Computed values

GeInSbSe (space group #156)
functional: HSE06+D3(BJ)
E_f: -0.22 eV per atom

As4Se4IBr3 (space group Cm)
functional: r²SCAN+D3(BJ)
E_f: -0.36 eV per atom

intermetallic TaMn4Pt (space group #216)
functional: WC
E_f: -0.23 eV per atom

zinc tantalum vanadium oxide (Zn6TaV3O16) (space group #8)
functional: HSE06 hybrid DFT
E_f: -2.06 eV per atom